Simulation summary

| crystal | symmetry | system | theory | remark | result |
|---|---|---|---|---|---|
| Fe2CoMn2Ni | No. 99 | - | DFT-r2SCAN | - | softest optical mode frequency at q = 0 (negative if unstable) 114.9 cm-1 |
| MgHg4Te5 | No. 160 | - | DFT-HSE06 | - | formation energy -0.43 eV atom⁻¹ |
| In5AlP6 | No. 156 | - | DFT-r2SCAN | without LO-TO splitting | top zone-centre optical mode 435 cm-1 |
| Nb3Au | No. 223 | (110)-plane biaxial strain: -0.5% | DFT-r2SCAN | - | crystal density 11.18 g/cm³; mean nearest-neighbour distance 2.678 Å; min. Nb–1NN distance 2.595 Å; maximum first-shell bond length around niobium 3.211 Å; strain perpendicular to the (110) plane 0.552 % |